Simulation summary

formula, symmetry, system, functional, remark, result, expt.
SnHg2ZnTe4, R3m, -, DFT-LDA, -, directional harmonic mean hole mass ⟨1/m_h*⟩⁻¹ 0.385 m₀, -
CuFeBr2I2, P1, -2% biaxial strain in the (010) plane, DFT (r2SCAN), doubtful, directional harmonic mean hole mass ⟨1/m_h*⟩⁻¹ 2.043 m₀, -
C₃₄H₂₀F₄O₂, "P1̄, No. 2", at p = 1.5 GPa, HSE06+D3(BJ), doubtful, directional harmonic mean hole mass ⟨1/m_h*⟩⁻¹ 1.823 m₀, -
C₆H₆S₆, "P2₁/c, No. 14", at p = 1.5 GPa, rVV10, -, directional harmonic mean hole mass ⟨1/m_h*⟩⁻¹ 4.739 m₀, -
fergusonite LuNbO4, C2/c, on the lattice of DyNbO4, DFT (r2SCAN), -, "directional harmonic mean hole mass ⟨1/m_h*⟩⁻¹ 1.801 m₀; isotropic shear modulus μ (Hill approximation) 58.60 GPa; VRH-averaged elastic modulus E 153.2 GPa; Poisson's ratio (Hill) 0.307; speed of sound (longitudinal, polycrystalline) 5.330 km s⁻¹", -
GaKTe₂, "Cccm, No. 66", -, hybrid DFT (HSE06), doubtful, directional harmonic mean hole mass ⟨1/m_h*⟩⁻¹ 0.866 m₀, -
CH₃F₂NOS, "P1̄, No. 2", -, HSE06+D3(BJ), doubtful, directional harmonic mean hole mass ⟨1/m_h*⟩⁻¹ 6.549 m₀, -
Fe₃Nb₂Sn₂, "R3m, No. 160", -, AM05, -, directional harmonic mean hole mass ⟨1/m_h*⟩⁻¹ 1.132 m₀, -
C₃H₃BrN₂O₃, "P2₁/m, No. 11", (001) plane strained biaxially by -0.5%, HISS, doubtful, directional harmonic mean hole mass ⟨1/m_h*⟩⁻¹ 2.589 m₀, -
wurtzite CdTe, P63mc, +0.8% biaxial strain in the (10-10) plane, DFT (r2SCAN), -, directional harmonic mean hole mass ⟨1/m_h*⟩⁻¹ 0.251 m₀; total energy per atom referenced to zero strain 0.681 meV/atom; average in-plane stress (tensile positive) 0.491 GPa, "unstrained CdTe (zincblende, F-43m): hole mass = 0.63 m_e (300 K)"
C₉H₉ClO₃, "P2₁, No. 4", at p = 0.5 GPa, r²SCAN+D3(BJ), -, directional harmonic mean hole mass ⟨1/m_h*⟩⁻¹ 2.423 m₀, -
CrO₆RbTe, "P312, No. 149", at p = 5 GPa, DFT (r2SCAN), -, directional harmonic mean hole mass ⟨1/m_h*⟩⁻¹ 2.636 m₀; largest single-site spin moment (m_max) 1.163 Bohr magnetons, -
CdMgS₄Zn₂, "R3m, No. 160", (0001) plane strained biaxially by +1.5%, DFT (PBEsol), -, directional harmonic mean hole mass ⟨1/m_h*⟩⁻¹ 0.489 m₀; total energy per atom referenced to zero strain 3.151 meV/atom; average in-plane stress (tensile positive) 1.675 GPa, -
delafossite copper indium oxide, "R3̄m, No. 166", +3% shear deformation between [11̄00] and [112̄0], hybrid DFT (HSE06), doubtful, directional harmonic mean hole mass ⟨1/m_h*⟩⁻¹ 2.219 m₀, -
H₆NaPbRh, "F4̄3m, No. 216", -, PBEsol+SOC, -, directional harmonic mean hole mass ⟨1/m_h*⟩⁻¹ 0.995 m₀, -
cesium lead trichloride, "Pm3̄m, No. 221", in the CsPbBr₃ lattice, DFT (PBEsol), -, directional harmonic mean hole mass ⟨1/m_h*⟩⁻¹ 0.256 m₀, -
Al₃As₄In₃P₂, "P3m1, No. 156", (0001) plane strained biaxially by +0.75%, PBEsol+D3(BJ), -, directional harmonic mean hole mass ⟨1/m_h*⟩⁻¹ 0.161 m₀, -
HfO₄Pt, "Cmmm, No. 65", Cmmm symmetry prior to relaxation, vdW-DF-cx, doubtful, directional harmonic mean hole mass ⟨1/m_h*⟩⁻¹ 1.590 m₀, -
AgH₄C₂N₃O₂, "P2₁/c, No. 14", -, rVV10, doubtful, directional harmonic mean hole mass ⟨1/m_h*⟩⁻¹ 3.840 m₀, -
scandium niobate, "P4̄m2, No. 115", in the YNbO₄ lattice, MGGAC, doubtful, directional harmonic mean hole mass ⟨1/m_h*⟩⁻¹ 1.796 m₀, -
K₂NbO₆Ta, "Imm2, No. 44", -, r²SCAN+rVV10, doubtful, directional harmonic mean hole mass ⟨1/m_h*⟩⁻¹ 1.502 m₀, -
C5FeO5, C2/c, -, r²SCAN+rVV10, doubtful, directional harmonic mean hole mass ⟨1/m_h*⟩⁻¹ 6.254 m₀, -
anatase-type stannic oxide, -, in the ZrO₂ lattice, r²SCAN+SOC, doubtful, directional harmonic mean hole mass ⟨1/m_h*⟩⁻¹ 5.199 m₀, -
GeHf₂O₈Si, "P2/m, No. 10", in the Hf₂SnSiO₈ lattice, DFT (r2SCAN), -, directional harmonic mean hole mass ⟨1/m_h*⟩⁻¹ 1.791 m₀, -